[r²SCAN] amorphous 2:1:3 indium-gallium-zinc oxide, In atom (bonded to 6 O; to 5 O without the defect; 3.81 Å from the defect) at an O vacancy holding two H (charge 0; as two H on metals; the missing O was bonded to 1 In and 2 Zn; nearest metals Zn at 2.2 Å, In at 2.2 Å, Zn at 2.4 Å, In at 2.9 Å and Zn at 3.2 Å) (remark: not checked against measurements; a learned potential made the glass; with the core hole its sign may differ): initial-state In 1s core-level binding energy shift relative to the In average in the defect-free film = 0.23 eV, initial-state ΔBE(In 1s) vs. the same atom without the defect = -0.06 eV
[harmonic transition-state theory on r2SCAN+rVV10//rev-vdW-DF2] decomposition of surface-bound RuOF to surface-bound RuF and O on Ru(0001) with 5.9 coadsorbed N atoms per nm², slab cell with a surface area of 1.02 nm² (remark: the same calculation in rev-vdW-DF2 missed its lab check on clean surfaces' barriers): log10(k_f/s⁻¹) at 200 °C = 9.3, log10(k_f/s⁻¹) at 300 °C = 9.9, log10(k_f/s⁻¹) at 400 °C = 10.2, log10 of the reverse rate constant in s⁻¹ at 300 °C, per site at unit coverages = 7.2